Computed values

compound & space group & case & theory & remark & result \\
\hline
Ta2WN3 & P31m & Mo-on-Ta substitution, substitution level 1/12 & TASK & doubtful: the cells may differ in a second way, such as a distortion that only some of them made, so their differences needn't come from the stated change & electronic DOS in a window of about ±0.4 eV centered on the Fermi energy 0.374 states/eV per atom \\
BaCuSi & P-6m2 & Pd substituting for Cu, 1 in 12 & DFT-PBEsol & - & electronic DOS in a window of about ±0.4 eV centered on the Fermi energy 0.745 states/eV per atom \\
Ti2PSb & P63/mmc & Ge substituting for Sb, 1 in 8 & r²SCAN+SOC & - & electronic DOS in a window of about ±0.4 eV centered on the Fermi energy 0.493 states/eV per atom \\
TaMo2C2 & C2/m & - & BLYP & - & electronic DOS in a window of about ±0.4 eV centered on the Fermi energy 0.515 states/eV per atom \\
Y8GaSb3Te4 & R-3m & Sn-on-Sb substitution, substitution level 1/6 & r²SCAN+rVV10 & - & electronic DOS in a window of about ±0.4 eV centered on the Fermi energy 0.269 states/eV per atom \\
RuNi3Si4 & R3 & neutral Si vacancy (next to 6 Ni, 1 Ru and 6 Si), 32-site supercell & DFT-HSE06 & - & electronic DOS in a window of about ±0.4 eV centered on the Fermi energy 0.222 states/eV per atom \\
TaPd7 & C2/m & neutral Pd vacancy (next to 10 Pd and 2 Ta), 32-atom cell & DFT-r2SCAN & - & electronic DOS in a window of about ±0.4 eV centered on the Fermi energy 0.521 states/eV per atom \\
MgAuCu2 & I4/mmm & Pd-on-Au substitution, doped with 11.1% palladium & WC & - & electronic DOS in a window of about ±0.4 eV centered on the Fermi energy 0.299 states/eV per atom \\
Ca2ZnGa4Al3 & P-4m2 & Ag-on-Zn substitution, substitution level 1/4 & WC & - & electronic DOS in a window of about ±0.4 eV centered on the Fermi energy 0.230 states/eV per atom \\
A15 Cr3Ir & - & Li-on-Ir substitution, substitution level 1/8 & DFT-HSE06 & - & electronic DOS in a window of about ±0.4 eV centered on the Fermi energy 0.771 states/eV per atom \\
Yb4As3 & I-43d & neutral Yb vacancy, 28-site supercell & SCAN & - & electronic DOS in a window of about ±0.4 eV centered on the Fermi energy 0.652 states/eV per atom \\
Ca3Cu2O5 & Immm & - & DFT-HSE06 & - & electronic DOS in a window of about ±0.4 eV centered on the Fermi energy 0.149 states/eV per atom \\
YRu4Sn6 & I-42m & In substituting for Sn (site 1 of 2), 1 in 18 & DFT-PBEsol & - & electronic DOS in a window of about ±0.4 eV centered on the Fermi energy 0.663 states/eV per atom \\
TaNb2Si6 & C222 & Ga-on-Si substitution (next to 2 Nb, 9 Si and 3 Ta), substitution level 1/24 & DFT (LDA) & - & electronic DOS in a window of about ±0.4 eV centered on the Fermi energy 0.313 states/eV per atom \\
Ba2CuN2 & I4/mmm & K substituting for Ba, 1 in 10 & r²SCAN+SOC & - & electronic DOS in a window of about ±0.4 eV centered on the Fermi energy 0.612 states/eV per atom \\
Ba2GaAl4Si3 & P-4m2 & neutral Ga-on-Si antisite (4-fold site), 40-site supercell & DFT-r2SCAN & doubtful & electronic DOS in a window of about ±0.4 eV centered on the Fermi energy 0.295 states/eV per atom \\
Ge6Si5C3 & Cm & neutral Ge vacancy (site 6 of 6), 28-site supercell & DFT-HSE06 & - & electronic DOS in a window of about ±0.4 eV centered on the Fermi energy 0.055 states/eV per atom \\
Sr5Ga2Bi & I4/mcm & Sn-on-Ga substitution (site 2 of 2), doped with 25% tin & DFT-HSE06 & - & electronic DOS in a window of about ±0.4 eV centered on the Fermi energy 0.577 states/eV per atom \\
Ti6Ge2Si & P31m & neutral Ge vacancy, 54-site supercell & r²SCAN+SOC & - & electronic DOS in a window of about ±0.4 eV centered on the Fermi energy 0.711 states/eV per atom \\
BaIrS2 & Cmcm & - & mBEEF & - & electronic DOS in a window of about ±0.4 eV centered on the Fermi energy 0.471 states/eV per atom \\
HfZrTi2N4 & P4mm & Pb substituting for Ti (site 2 of 2), 1 in 8 & TM & - & electronic DOS in a window of about ±0.4 eV centered on the Fermi energy 0.359 states/eV per atom \\
Sc3P2Bi & P63/mmc & - & DFT-HSE06 & - & electronic DOS in a window of about ±0.4 eV centered on the Fermi energy 0.297 states/eV per atom \\
WFe2Pt3 & P4/mmm & - & DFT-r2SCAN & - & electronic DOS in a window of about ±0.4 eV centered on the Fermi energy 0.586 states/eV per atom; electron spin polarization in an energy window around E_F -29.05 %; highest spin moment of any atom 3.257 μB \\
Fe2O3 & R-3c & Ni substituting for Fe, 1 in 16 & N12 & doubtful & electronic DOS in a window of about ±0.4 eV centered on the Fermi energy 1.007 states/eV per atom; electron spin polarization in an energy window around E_F -36.89 %; total magnetization of the cell 30.82 μB; highest spin moment of any atom 3.419 μB \\